Formula	System	Theory	Remark	Shortest bond from adsorbate Ru to surface Co [Å]	Shortest bond from adsorbate C to surface Co [Å]	Shortest bond from adsorbate H to surface Co [Å]	Largest change in Ru-C bond length on adsorption [Å]	Largest change in C-C bond length on adsorption [Å]	Largest change in C-H bond length on adsorption [Å]
(benzene)(1,3-cyclohexadiene)ruthenium adsorbed on bare Co(0001)	coverage 1.19 per nm², intact	r2SCAN+rVV10	partly dissociated, with a bond stretched by over 18%	2.74	2.03	1.81	0.759	0.063	0.062